Relaxed structures from a DFT study of Hf on Si's site near the interface of HfO2 on Si(001)

They can include metastable forms and reference structures, such as a clean host or a free molecule. Learned potentials proposed many of the starting structures, and made any amorphous part.

A periodic cell (H8Hf79O180Si207, charge +1, net moment 1 μB), relaxed in HSE06:
474
Lattice="10.8885 10.8885 0 -10.8885 10.8885 0 -0.3885 -0.5417 31.6355" pbc="T T T"
Hf 8.118 10.473 0.042
O 1.382 20.206 0.117
Si 7.355 8.02 0.185
O 1.275 9.331 0.202
O 1.119 4.02 0.323
O 1.143 15.019 0.267
Si -3.258 8.372 0.399
Si 0.125 10.477 0.436
Si 5.094 10.587 0.393
Si 2.337 2.947 0.542
Si -5.515 10.704 0.451
Si 2.362 13.958 0.559
Si 2.485 19.078 0.641
Si -0.047 5.112 0.687
Si 2.323 8.194 0.73
Si 7.362 14.068 0.737
Si -5.218 15.698 0.724
Si 5.771 15.886 0.738
Si -0.023 16.105 0.659
Si -3.473 14.043 0.753
Si 0.206 20.971 0.988
Si -1.581 9.458 1.72
Si 1.2 12.199 1.697
Si 1.213 1.203 1.806
Si 6.447 12.158 1.762
Si -1.632 3.964 1.927
Si 6.54 6.635 1.893
Si -4.194 6.782 1.91
Si -6.937 9.495 1.897
Si -4.344 12.2 1.873
Si -1.606 14.931 1.904
Si 3.932 14.992 1.928
Si 1.213 17.639 1.937
Si 3.877 3.963 1.98
Si 1.106 6.682 1.989
Si 3.816 9.449 1.984
Si 8.026 10.728 2.872
Si -0.089 19.3 2.935
Si -2.874 10.851 3.142
Si -0.188 13.51 3.144
Si -0.201 2.557 3.178
Si -5.592 8.116 3.248
Si -0.287 8.111 3.212
Si 5.256 8.083 3.241
Si 2.477 10.905 3.227
Si 5.153 13.503 3.233
Si -2.858 5.43 3.297
Si 2.558 5.39 3.293
Si -8.243 10.915 3.257
Si -5.638 13.532 3.322
Si 2.592 16.333 3.285
Si -2.84 16.387 3.264
Si 6.665 9.538 4.436
Si 9.256 12.098 4.439
Si -1.464 17.889 4.42
Si 1.157 3.979 4.546
Si -9.658 9.528 4.534
Si 1.11 9.492 4.54
Si -1.539 12.195 4.547
Si 1.168 14.927 4.517
Si 6.603 14.888 4.537
Si 3.887 6.769 4.629
Si -4.218 9.502 4.552
Si 3.839 12.197 4.635
Si -4.234 14.975 4.577
Si 3.924 17.684 4.633
Si -1.528 6.764 4.664
Si -6.95 12.214 4.695
Si -0.161 16.403 5.805
Si -0.148 5.369 5.941
Si 2.497 8.144 5.92
Si 7.995 8.202 5.855
Si -0.212 10.842 5.936
Si 5.282 10.822 5.878
Si 10.673 10.841 5.864
Si 7.99 13.516 5.864
Si -2.881 13.586 5.909
Si 2.496 13.597 5.947
Si 5.268 16.263 5.933
Si 2.544 19.048 5.939
Si 2.519 2.684 5.967
Si 5.268 5.406 5.953
Si -2.908 8.142 5.957
Si -5.566 10.83 5.965
Si -1.549 4.006 7.241
Si 6.658 6.808 7.231
Si 3.903 9.489 7.245
Si -1.511 15.005 7.195
Si 1.135 1.307 7.26
Si 3.899 4.048 7.313
Si -4.265 6.76 7.28
Si 1.187 6.752 7.306
Si -6.967 9.489 7.293
Si -1.551 9.491 7.322
Si 9.347 9.499 7.274
Si -4.227 12.223 7.304
Si 1.152 12.216 7.278
Si 6.62 12.194 7.26
Si 3.888 14.933 7.305
Si 1.191 17.663 7.278
Si -0.189 2.682 8.63
Si -2.881 5.396 8.6
Si -5.631 8.111 8.646
Si 5.266 8.131 8.605
Si -8.355 10.855 8.606
Si 2.546 10.856 8.599
Si 7.984 10.852 8.646
Si -0.185 13.625 8.601
Si 5.266 13.556 8.638
Si -2.877 16.327 8.581
Si -0.187 19.018 8.636
Si 2.554 5.412 8.683
Si -0.183 8.117 8.659
Si -2.895 10.859 8.686
Si -5.615 13.569 8.656
Si 2.541 16.305 8.667
Si -1.537 1.337 9.995
Si 1.171 4.031 10.013
Si -4.243 4.062 9.96
Si -1.543 6.737 10.003
Si -6.968 6.765 10.028
Si 3.944 6.776 10.011
Si -9.688 9.49 9.974
Si -4.289 9.479 10.012
Si 1.21 9.495 9.971
Si 6.599 9.485 9.993
Si -7.012 12.201 9.989
Si 3.88 12.197 9.988
Si -1.52 12.261 9.987
Si 1.175 14.929 10.015
Si -4.228 14.975 9.951
Si -1.537 17.642 9.998
Si -0.142 -0.019 11.324
Si -2.878 2.737 11.332
Si -2.943 8.077 11.344
Si 2.568 8.147 11.345
Si 7.942 8.084 11.335
Si -0.13 10.888 11.312
Si -2.874 13.642 11.329
Si 2.536 2.666 11.374
Si -5.592 5.382 11.362
Si -0.17 5.4 11.386
Si 5.305 5.394 11.359
Si -8.336 8.143 11.357
Si -5.67 10.843 11.364
Si 5.225 10.844 11.36
Si 2.538 13.555 11.372
Si -0.172 16.295 11.386
Si -1.534 9.491 12.558
Si 9.346 9.481 12.571
Si -4.308 12.309 12.603
Si 6.577 12.303 12.61
Si 3.934 4.022 12.696
Si 1.246 6.76 12.699
Si 3.933 14.903 12.704
Si 1.237 17.644 12.713
Si 1.189 1.315 12.772
Si -1.528 4.053 12.773
Si -4.267 6.72 12.783
Si 6.626 6.725 12.783
Si -7.011 9.479 12.775
Si 3.882 9.48 12.771
Si 1.195 12.205 12.775
Si -1.524 14.945 12.778
Si -2.902 10.924 13.789
Si 7.977 10.917 13.797
Si -0.194 8.146 13.925
Si -0.203 19.029 13.941
Si -0.127 2.721 14.146
Si 2.645 5.398 14.074
Si -5.669 8.076 14.122
Si 5.219 8.076 14.121
Si -5.621 13.577 14.108
Si 5.27 13.575 14.117
Si 2.644 16.279 14.08
Si -2.894 5.366 14.186
Si -8.35 10.855 14.177
Si 2.545 10.853 14.177
Si -0.126 13.606 14.152
Si -2.891 16.26 14.187
Si -4.213 9.587 15.136
Si 6.666 9.583 15.149
Si -1.652 1.32 15.27
Si -1.643 12.197 15.283
Si -1.419 6.77 15.379
Si -9.773 9.414 15.407
Si 1.118 9.412 15.403
Si -1.423 17.655 15.399
Si 1.306 4.087 15.501
Si -6.926 12.189 15.543
Si 3.967 12.183 15.547
Si 1.312 14.96 15.507
Si -4.297 4.024 15.584
Si -6.965 6.709 15.608
Si 3.924 6.709 15.608
Si -4.295 14.908 15.574
Si -2.769 8.348 16.418
Si 8.121 8.357 16.427
Si 10.329 10.612 16.535
Si 1.986 7.609 16.625
Si -0.557 10.591 16.553
Si 1.987 18.498 16.625
Si 0.329 5.863 16.695
Si -5.333 10.875 16.735
Si -3.207 13.177 16.749
Si 0.341 16.745 16.689
Si 5.553 10.873 16.753
Si 7.682 13.178 16.753
Si 2.92 2.966 16.877
Si 2.924 13.835 16.89
Si 5.15 5.198 17.086
Si 5.14 16.089 17.095
O -1.71 9.487 17.199
O 9.172 9.513 17.194
O -3.883 7.66 17.337
O -4.25 11.999 17.298
O 6.649 11.991 17.302
O 7.029 7.701 17.393
O 4.034 14.9 17.55
O 4.04 4.017 17.558
H -2.504 2.824 17.945
H -2.513 13.722 17.942
O -0.287 0.444 17.998
H 2.192 8.043 18.025
O -5.877 9.913 17.969
O 5.006 9.925 18
O -0.271 11.285 18.023
H 2.191 18.924 18.028
O -0.039 5.422 18.206
O -0.006 16.288 18.201
O 2.369 2.333 18.284
O 2.399 13.164 18.291
O -5.169 5.766 18.522
O 5.747 5.756 18.51
Hf -4.905 7.992 19.025
Hf 5.977 8.008 19.057
Hf -1.654 10.227 19.308
Hf 9.238 10.262 19.28
Hf 1.001 1.412 19.442
O -3.175 8.988 19.433
O 7.717 9.024 19.507
O -9.196 10.322 19.534
Hf 1.019 12.271 19.465
O -6.972 7.909 19.582
O 3.908 7.886 19.594
O 1.691 10.29 19.583
Hf -7.191 10.014 19.706
Hf 3.687 10.003 19.741
O -0.304 2.849 19.809
O -0.3 13.705 19.776
O -2.243 17.031 19.84
O -2.303 6.16 19.887
O -2.794 11.78 19.907
O 8.085 11.782 19.946
Hf -0.722 15.7 19.94
Hf -0.771 4.872 19.962
O -6.55 11.965 19.976
O 4.373 11.923 20.095
O -4.914 13.905 20.052
O 5.99 13.929 20.062
Hf -6.945 14.067 20.202
O -0.739 19.647 20.209
O -0.789 8.758 20.339
Hf 3.983 14.042 20.25
Hf -4.063 15.821 20.445
O 2.478 4.585 20.479
Hf -4.053 4.955 20.48
O 2.51 15.431 20.502
O -2.365 14.668 20.644
O -2.366 3.791 20.677
O -4.378 7.122 20.74
O 6.567 7.092 20.72
O -5.407 9.743 20.65
O 5.483 9.675 20.66
O -0.394 0.384 20.761
O -0.39 11.269 20.781
Hf -4.629 11.773 20.809
Hf 6.297 11.722 20.915
O 4.81 5.057 21.043
O 2.089 2.001 21.061
Hf 3.283 6.58 21.106
O 2.1 12.855 21.082
O 4.824 15.959 21.093
Hf 3.361 17.52 21.141
Hf -2.407 18.646 21.069
Hf -2.528 7.858 21.188
Hf -1.665 2.029 21.404
Hf -10.019 9.597 21.445
Hf -1.674 12.894 21.388
Hf 0.856 9.587 21.501
O 0.367 16.177 21.522
O 0.334 5.293 21.554
O 1.507 7.648 21.584
O -7.954 10.102 21.636
O 1.528 18.55 21.57
O 2.978 10.045 21.683
O -3.297 9.928 21.922
O 7.44 10.167 22.053
O -3.566 12.837 22.215
O -6.849 13.797 22.244
Hf 1.645 3.821 22.284
O 4.422 7.582 22.33
O -6.473 7.694 22.344
O 7.316 12.892 22.253
O 4.071 13.768 22.282
Hf 1.679 14.704 22.288
O -1.732 17.21 22.426
O -3.983 4.955 22.539
O -1.762 6.383 22.461
O -0.212 13.731 22.549
O -3.998 15.836 22.497
O -0.216 2.844 22.586
Hf 5.646 9.035 22.711
O -5.649 11.392 22.667
Hf -7.684 11.793 22.722
O -0.754 19.609 22.706
Hf -5.203 9.143 22.795
O 5.27 11.303 22.844
Hf 3.203 11.755 22.776
O 3.001 5.438 22.93
O -0.698 8.768 22.886
O 3.035 16.359 22.936
Hf 0.142 6.786 23.022
Hf 0.183 17.66 22.979
O 7.431 8.016 23.147
Hf -5.898 15.443 23.222
Hf 5.014 15.452 23.246
O -3.485 7.988 23.261
O -9.836 10.629 23.289
O 1.101 10.678 23.263
O -1.632 11.665 23.394
O 9.292 11.665 23.362
Hf 8.646 9.776 23.631
O 2.037 2.274 23.682
Hf -2.278 9.784 23.735
O 2.049 13.165 23.687
Hf -3.032 16.916 23.992
Hf 0.219 1.509 24.126
O 0.835 5.062 24.093
Hf -3.054 6.035 24.067
Hf -4.131 12.422 24.13
Hf 0.217 12.39 24.084
Hf 6.777 12.428 24.146
O 0.874 15.955 24.055
O 1.605 18.661 24.342
O 1.62 7.76 24.35
O -4.938 14.183 24.44
O 5.759 6.043 24.487
O -4.216 10.403 24.46
O -7.556 10.665 24.474
O 5.935 14.152 24.46
O -5.152 6.019 24.551
O 3.276 10.69 24.567
O -5.923 8.63 24.787
O 5.105 8.766 24.753
O -0.93 17.555 24.829
O -0.96 6.67 24.878
O 6.953 10.527 24.92
Hf 2.609 16.939 24.946
Hf 2.566 6.006 24.964
O 3.696 4.323 25.104
O 3.65 15.194 25.084
Hf -9.182 9.65 25.216
O -2.35 15.374 25.247
Hf 1.626 9.606 25.294
O -2.364 4.486 25.362
O 0.259 13.774 25.541
O 0.226 2.884 25.591
O 9.182 9.586 25.56
O -2.037 9.644 25.723
O -5.757 12.269 25.655
O 5.115 12.276 25.696
O 8.15 12.573 25.737
O -3.223 18.091 25.745
Hf -0.371 4.839 25.834
O -10.062 11.345 25.825
O 0.689 11.321 25.796
O -2.904 12.463 25.773
Hf -0.358 15.699 25.767
O -3.24 7.104 25.858
Hf -6.107 10.318 25.939
Hf 5.675 7.292 26.014
Hf 4.731 10.36 25.985
Hf -5.209 7.296 26.131
O 3.665 6.945 26.4
Hf -6.453 13.973 26.441
Hf 4.376 13.973 26.405
O -7.238 6.88 26.488
O 1.407 16.597 26.545
Hf -1.465 18.622 26.543
O 1.437 5.708 26.603
Hf -1.477 7.798 26.595
O 0.316 8.768 26.739
O -7.844 9.561 26.799
O 3.003 9.555 26.812
Hf 8.048 10.747 26.846
O 0.385 19.632 26.785
Hf -3.086 14.219 26.91
Hf -3.055 3.309 26.984
O -4.936 4.171 26.958
O -4.898 15.154 26.987
O -4.667 9.225 27.069
O 6.293 9.356 27.208
Hf -2.896 10.785 27.312
Hf 0.511 1.864 27.41
O 2.57 2.737 27.363
Hf 0.463 12.734 27.362
O 2.533 13.587 27.372
O -1.093 14.314 27.362
O -1.059 3.451 27.474
O -0.984 16.899 27.517
O -0.963 6.043 27.576
O -1.041 0.473 27.77
O -1.093 11.422 27.877
O 6.128 6.805 27.954
O 4.512 11.132 28.049
O -6.376 11.204 27.993
O 7.084 12.353 27.981
O -3.776 12.617 28.043
O -4.763 6.745 28.137
Hf 2.489 6.772 28.148
O 8.933 8.936 28.149
Hf 2.366 17.555 28.125
O -2.018 8.926 28.233
Hf -0.028 20.551 28.502
O 3.805 5.326 28.582
O -9.493 11.1 28.645
O 1.383 11.146 28.555
O 3.686 16.123 28.605
Hf -0.135 9.75 28.724
O -3.148 4.224 28.836
O -6.13 13.834 28.752
O -3.018 15.249 28.801
Hf -5.04 4.902 28.944
Hf -7.746 9.95 28.852
Hf 3.003 9.986 28.876
O 4.775 13.812 28.879
O 4.141 8.261 29.008
O -9.229 8.457 28.997
O 1.554 8.509 29.028
Hf -0.764 15.532 29.047
Hf -4.953 15.934 29.01
O 0.675 3.034 29.109
Hf -0.551 4.709 29.081
Hf 6.099 8.446 29.143
O 0.535 13.879 29.096
Hf 2.679 3.643 29.196
O -6.51 8.446 29.237
Hf -4.515 8.497 29.205
O -3.945 10.465 29.196
Hf 2.51 14.499 29.188
O 1.232 16.261 29.196
O 1.378 5.431 29.251
Hf -5.23 12.078 29.314
Hf 5.668 12.053 29.308
O 6.862 10.399 29.877
O 6.699 6.792 30.318
O -3.403 7.357 30.507
O -0.7 10.263 30.556
O 4.128 10.69 30.616
O -6.445 10.852 30.671
O -5.633 4.935 30.834
O -8.132 13.269 30.77
O 2.747 13.302 30.77
O -5.83 15.491 30.794
O -1.059 5.107 30.932
H -3.651 13.144 30.909
H 7.217 13.243 30.88
O -1.102 16.074 30.924
H 2.789 17.934 31.107
H 2.636 7.031 31.21
O 9.667 9.89 31.381
O 5.685 8.767 31.482
O -4.797 9.014 31.581

A periodic cell (H8Hf79O180Si207), relaxed in HSE06:
474
Lattice="10.8885 10.8885 0 -10.8885 10.8885 0 -0.3885 -0.5417 31.6355" pbc="T T T"
O 6.87 9.758 0.008
O 1.392 9.383 0.192
O 1.08 15.125 0.202
O 1.225 20.169 0.182
O 1.19 4.13 0.31
Si -3.253 8.397 0.405
Si 0.192 10.481 0.402
Si -5.527 10.724 0.45
Si -0.1 21.151 0.358
Si 5.6 10.767 0.457
Si 2.314 14.042 0.548
Si 2.369 3.018 0.578
Si -0.009 5.19 0.664
Si 2.454 8.239 0.693
Si 5.83 15.858 0.746
Si 2.323 19.101 0.732
Si -3.438 14.08 0.779
Si 7.445 14.073 0.824
Si -4.966 15.944 0.768
Si -0.026 16.156 0.818
Hf 8.365 9.247 1.345
Si 1.104 1.222 1.655
Si -1.542 9.483 1.693
Si 1.242 12.223 1.676
Si 4.067 9.506 1.808
Si 4.002 4.116 1.914
Si -4.208 6.81 1.906
Si -7.005 9.52 1.873
Si -4.354 12.232 1.874
Si 3.924 15.037 1.926
Si -3.918 17.73 1.924
Si -1.575 4.054 1.959
Si 1.175 6.762 1.955
Si 6.563 12.269 2.009
Si -1.591 14.903 1.988
Si 1.101 17.707 2.125
Si -2.861 10.872 3.119
Si 2.632 10.906 3.121
Si -0.451 19.138 3.138
Si -0.151 2.611 3.16
Si -5.632 8.145 3.225
Si 5.392 8.123 3.194
Si -0.234 8.159 3.196
Si -8.412 10.897 3.176
Si -0.133 13.488 3.176
Si 2.612 5.448 3.268
Si -2.841 5.5 3.309
Si 8.057 10.962 3.304
Si -5.685 13.548 3.301
Si 5.169 13.608 3.314
Si 2.58 16.352 3.321
Si -2.826 16.309 3.412
Si 1.207 4.028 4.527
Si -4.23 9.523 4.52
Si 1.206 9.538 4.478
Si 1.075 20.382 4.495
Si -1.485 1.384 4.648
Si 3.968 6.816 4.588
Si 6.676 9.532 4.583
Si -7.052 12.194 4.611
Si -1.524 12.189 4.554
Si 3.873 12.213 4.641
Si -4.27 14.909 4.624
Si 1.2 14.908 4.567
Si 6.615 14.991 4.587
Si -1.495 6.825 4.657
Si -1.467 17.696 4.69
Si 3.908 17.724 4.652
Si -2.896 2.739 5.945
Si -0.121 5.41 5.924
Si -2.901 8.183 5.943
Si 2.555 8.175 5.89
Si -0.155 10.846 5.909
Si -5.613 10.852 5.908
Si 5.282 10.854 5.945
Si -2.879 13.552 5.938
Si 2.478 19.079 5.916
Si 2.525 2.702 5.958
Si -5.62 5.444 5.974
Si 5.277 5.419 5.963
Si 8 8.159 5.97
Si 10.72 10.856 5.961
Si 2.525 13.579 5.977
Si -0.124 16.284 5.968
Si 1.176 1.341 7.307
Si -1.518 4.087 7.284
Si 3.903 4.06 7.312
Si -4.249 6.815 7.299
Si 1.224 6.785 7.282
Si 6.636 6.796 7.302
Si -6.994 9.507 7.262
Si -1.522 9.511 7.301
Si 3.905 9.505 7.283
Si 9.354 9.51 7.331
Si -4.255 12.201 7.294
Si 1.161 12.217 7.301
Si 6.642 12.231 7.297
Si -1.52 14.931 7.284
Si 3.906 14.951 7.319
Si 1.212 17.664 7.323
Si -0.18 2.712 8.649
Si -2.871 5.452 8.628
Si -5.642 8.148 8.64
Si -0.165 8.133 8.646
Si 5.253 8.137 8.648
Si -8.329 10.873 8.629
Si 2.546 10.864 8.629
Si -2.874 16.314 8.621
Si 2.558 5.427 8.681
Si -2.894 10.856 8.673
Si 7.989 10.87 8.682
Si -5.61 13.576 8.656
Si -0.181 13.583 8.66
Si 5.277 13.582 8.665
Si 2.563 16.311 8.697
Si -0.175 19.021 8.67
Si -1.527 1.36 10.013
Si -4.227 4.091 9.973
Si 1.179 4.054 10.027
Si -6.949 6.782 10.039
Si -1.524 6.772 10.021
Si 3.932 6.779 10.036
Si -9.673 9.506 9.987
Si -4.287 9.492 10.014
Si 1.208 9.502 9.988
Si 6.598 9.496 10.016
Si -6.995 12.216 10.008
Si -1.532 12.236 10.017
Si 3.886 12.214 10.005
Si 1.18 14.933 10.033
Si -4.231 14.969 9.974
Si -1.533 17.645 10.021
Si -0.133 -0.005 11.332
Si -2.873 2.757 11.343
Si -0.137 10.877 11.337
Si -2.874 13.639 11.345
Si 2.541 2.681 11.384
Si -5.582 5.4 11.377
Si -0.166 5.416 11.401
Si 5.303 5.396 11.373
Si -2.942 8.095 11.354
Si 7.944 8.091 11.351
Si -8.326 8.154 11.363
Si 2.559 8.152 11.363
Si -5.657 10.857 11.376
Si 5.224 10.855 11.376
Si 2.54 13.563 11.39
Si -0.167 16.298 11.401
Si -1.538 9.494 12.583
Si 9.352 9.494 12.574
Si -4.307 12.317 12.621
Si 6.579 12.318 12.615
Si 3.935 4.03 12.712
Si 1.243 6.769 12.719
Si 3.936 14.918 12.711
Si 1.243 17.656 12.715
Si 1.193 1.327 12.78
Si -1.524 4.064 12.784
Si -4.259 6.731 12.796
Si 6.625 6.73 12.793
Si -7.004 9.488 12.779
Si 3.88 9.488 12.78
Si 1.19 12.211 12.784
Si -1.524 14.948 12.785
Si -2.903 10.934 13.803
Si 7.984 10.932 13.794
Si -0.201 8.147 13.945
Si -0.2 19.035 13.94
Si 2.645 5.407 14.085
Si -5.667 8.084 14.129
Si 5.218 8.083 14.127
Si -5.621 13.583 14.12
Si 5.267 13.583 14.119
Si 2.644 16.295 14.083
Si -0.128 2.726 14.156
Si -2.892 5.372 14.196
Si -8.347 10.86 14.178
Si 2.539 10.858 14.182
Si -0.129 13.613 14.159
Si -2.893 16.26 14.192
Si -4.213 9.594 15.141
Si 6.673 9.595 15.136
Si -1.65 1.321 15.282
Si -1.648 12.209 15.29
Si -1.421 6.769 15.395
Si -9.771 9.418 15.406
Si 1.117 9.418 15.411
Si -1.422 17.658 15.391
Si 1.306 4.09 15.502
Si -6.927 12.192 15.545
Si 3.959 12.193 15.545
Si 1.306 14.98 15.503
Si -4.298 4.024 15.583
Si -6.965 6.718 15.614
Si 3.924 6.718 15.616
Si -4.297 14.913 15.583
Si -2.777 8.347 16.419
Si 8.109 8.348 16.415
Si -0.564 10.598 16.545
Si 10.323 10.598 16.538
Si 1.985 7.615 16.631
Si 1.984 18.504 16.629
Si 0.333 5.866 16.697
Si -5.34 10.875 16.735
Si 5.546 10.875 16.734
Si 0.332 16.755 16.698
Si -3.214 13.18 16.761
Si 7.674 13.179 16.757
Si 2.912 2.962 16.874
Si 2.91 13.851 16.877
Si 5.142 5.199 17.088
Si 5.139 16.087 17.088
O -1.713 9.488 17.19
O 9.174 9.488 17.184
O -3.9 7.658 17.326
O 6.985 7.661 17.323
O -4.258 12 17.302
O 6.629 11.999 17.3
O 4.031 4.015 17.549
O 4.029 14.904 17.55
H -2.521 2.834 17.95
O -0.292 0.412 18.004
H 2.182 8.046 18.032
O -5.887 9.902 17.957
O 4.998 9.903 17.956
O -0.292 11.301 18.011
H -2.521 13.724 17.953
H 2.184 18.937 18.029
O -0.029 5.418 18.205
O -0.028 16.307 18.207
O 2.354 2.314 18.266
O 2.353 13.204 18.271
O -5.158 5.753 18.513
O 5.733 5.753 18.513
Hf -4.913 7.998 19.023
Hf 5.976 7.997 19.023
Hf -1.657 10.223 19.293
Hf 9.232 10.221 19.287
Hf 0.999 1.392 19.44
O -3.17 8.978 19.41
O 7.721 8.973 19.409
Hf 1 12.278 19.446
O -9.211 10.295 19.533
O 1.675 10.292 19.536
O -6.98 7.89 19.573
O 3.908 7.887 19.57
Hf -7.207 9.998 19.699
Hf 3.679 9.995 19.7
O -0.31 2.834 19.774
O -0.308 13.721 19.78
Hf -0.776 4.854 19.947
O -2.308 6.146 19.853
O -2.799 11.773 19.881
O 8.087 11.769 19.874
O -6.554 11.946 19.946
O 4.328 11.946 19.949
O -2.303 17.031 19.855
O -4.915 13.896 20.038
O 5.967 13.896 20.038
Hf -0.768 15.74 19.952
Hf -6.942 14.052 20.208
Hf 3.941 14.054 20.209
O -0.779 8.744 20.302
O -0.777 19.632 20.298
Hf -4.062 4.953 20.437
Hf -4.059 15.838 20.439
O 2.488 4.559 20.484
O 2.482 15.447 20.49
O -2.384 3.771 20.63
O -5.4 9.723 20.618
O 5.487 9.721 20.613
O -2.379 14.659 20.636
O -4.372 7.117 20.725
O 6.521 7.117 20.728
O -0.397 0.374 20.759
O -0.396 11.263 20.769
Hf -4.636 11.771 20.774
Hf 6.25 11.773 20.767
O 4.818 5.052 21.05
O -8.796 12.864 21.049
O 4.813 15.944 21.049
Hf 3.339 6.608 21.128
O 2.091 12.862 21.057
Hf 3.341 17.503 21.135
Hf -2.512 7.844 21.161
Hf -2.505 18.726 21.159
Hf -1.674 2.006 21.355
Hf -1.675 12.895 21.363
O 0.339 5.275 21.528
Hf -10.03 9.576 21.461
Hf 0.854 9.572 21.466
O 0.341 16.159 21.54
O 1.519 7.641 21.573
O -7.941 10.07 21.623
O 2.944 10.074 21.628
O 1.517 18.531 21.574
O -3.281 9.9 21.896
O 7.604 9.895 21.893
O -3.567 12.817 22.178
O 7.322 12.817 22.167
O -6.837 13.763 22.239
O 4.042 13.772 22.243
Hf 1.654 3.805 22.268
O -6.468 7.668 22.324
O 4.42 7.664 22.315
Hf 1.661 14.694 22.278
O -1.753 6.357 22.418
O -1.75 17.244 22.423
O -0.224 2.815 22.544
O -3.991 4.96 22.483
O -3.986 15.836 22.486
O -5.64 11.358 22.644
O 5.25 11.357 22.64
O -0.222 13.699 22.554
Hf 5.694 9.103 22.746
Hf -7.689 11.756 22.728
Hf 3.204 11.76 22.729
O -0.707 8.736 22.843
Hf -5.196 9.115 22.757
O -0.705 19.625 22.84
O 3.043 5.424 22.928
O 3.039 16.323 22.936
Hf 0.155 6.763 22.99
Hf 0.161 17.654 22.993
O -3.478 7.967 23.239
O 7.413 7.963 23.244
Hf -5.862 15.408 23.22
Hf 5.022 15.422 23.22
O -9.805 10.636 23.251
O 1.077 10.621 23.269
O -1.659 11.646 23.401
O 9.236 11.647 23.381
O 2.036 2.254 23.659
Hf -2.274 9.75 23.713
Hf 8.619 9.755 23.697
O 2.035 13.137 23.669
O 0.861 5.038 24.043
Hf -3.058 6.016 24.012
Hf -3.059 16.896 24.017
Hf 0.213 1.47 24.072
Hf -4.109 12.377 24.085
Hf 0.212 12.353 24.078
Hf 6.778 12.389 24.074
O 0.867 15.926 24.056
O 1.64 7.714 24.34
O 1.639 18.606 24.343
O -4.219 10.357 24.438
O 6.668 10.365 24.449
O -4.863 14.145 24.395
O 6.022 14.154 24.378
O -5.162 5.997 24.517
O 5.726 5.989 24.51
O -7.569 10.631 24.477
O 3.317 10.638 24.483
O 4.973 8.587 24.744
O -0.953 6.652 24.834
O -5.915 8.588 24.765
O -0.959 17.531 24.834
Hf 2.613 5.967 24.931
Hf 2.617 16.869 24.951
O 3.681 4.225 25.094
O 3.673 15.123 25.101
O -2.342 4.426 25.196
Hf -9.209 9.577 25.248
Hf 1.678 9.57 25.236
O -2.339 15.304 25.215
O 0.255 2.85 25.529
O 0.234 13.727 25.539
O -5.77 12.244 25.591
O 5.124 12.251 25.574
O -2.022 9.609 25.703
O 8.872 9.598 25.683
O 7.994 12.413 25.738
Hf -0.371 15.681 25.748
Hf -0.382 4.79 25.755
O -3.237 7.044 25.845
O -10.148 11.281 25.776
O 0.757 11.283 25.789
O -2.903 12.399 25.768
Hf -6.085 10.282 25.889
Hf 4.829 10.286 25.861
O -3.246 17.913 25.857
Hf -5.213 7.254 26.109
Hf 5.66 7.252 26.1
Hf -6.517 13.881 26.437
Hf 4.364 13.875 26.434
O 1.406 5.61 26.526
O -7.244 6.83 26.5
O 3.639 6.805 26.483
O 1.406 16.527 26.547
Hf -1.479 18.661 26.548
Hf -1.465 7.766 26.56
O 0.366 8.706 26.716
O 3.103 9.457 26.749
O 0.358 19.572 26.707
Hf -3.1 3.302 26.828
O -7.815 9.507 26.775
Hf -3.099 14.163 26.837
O -4.966 4.184 26.901
O -4.942 15.057 26.927
O -4.653 9.194 27.055
O 6.226 9.177 27.054
Hf 0.49 1.827 27.345
O -1.117 3.388 27.335
Hf -2.857 10.74 27.322
Hf 8.032 10.78 27.276
Hf 0.5 12.695 27.348
O -1.111 14.287 27.347
O 2.518 2.692 27.371
O 2.486 13.589 27.359
O -0.98 5.989 27.506
O -0.996 16.856 27.508
O -1.05 0.498 27.825
O -6.365 11.219 27.943
O 4.512 11.224 27.919
O -1.035 11.369 27.866
O -3.749 12.584 28.038
O 7.141 12.612 28
Hf 2.292 6.592 28.093
O -4.792 6.731 28.129
O 6.004 6.751 28.115
Hf 2.306 17.552 28.115
O -1.952 8.899 28.207
O 8.899 8.893 28.187
O -9.434 11.115 28.521
O 1.475 11.088 28.539
Hf -0.044 20.619 28.645
O -3.067 4.337 28.723
O 3.661 5.259 28.706
Hf -0.038 9.708 28.68
Hf 3.159 9.891 28.715
O 3.635 16.187 28.721
Hf -7.748 9.942 28.794
O -6.132 13.837 28.814
O 4.718 13.843 28.759
O -3.03 15.21 28.768
Hf -5.043 4.88 28.892
O 1.708 8.418 28.949
Hf -5.046 15.794 28.905
Hf -0.824 4.608 29.019
O -9.225 8.465 28.974
Hf -0.845 15.491 28.974
O 0.511 2.957 29.081
O 6.99 10.463 29.118
O 0.487 13.871 29.08
Hf 2.482 3.588 29.202
O 1.185 5.327 29.188
Hf -4.527 8.479 29.195
Hf 6.485 8.492 29.174
O -3.925 10.434 29.185
Hf 2.465 14.527 29.168
O 1.13 16.265 29.195
O -6.497 8.475 29.27
Hf -5.223 12.047 29.29
Hf 5.671 12.063 29.26
O 4.543 8.638 29.413
O -3.182 17.926 30.113
O 10.229 10.182 30.442
O -3.409 7.376 30.512
O -0.627 10.212 30.509
O -6.415 10.886 30.662
O -5.49 4.825 30.811
O 4.684 11.06 30.775
O -8.15 13.282 30.772
O 2.698 13.378 30.763
O -5.448 15.795 30.832
O -1.102 5.09 30.917
H -3.601 13.203 30.936
H 7.24 13.152 30.983
H 2.658 7.007 31.149
O -1.249 16.304 31.054
H 2.568 17.834 31.23
Si -2.236 17.683 31.371
O -4.796 9.037 31.612
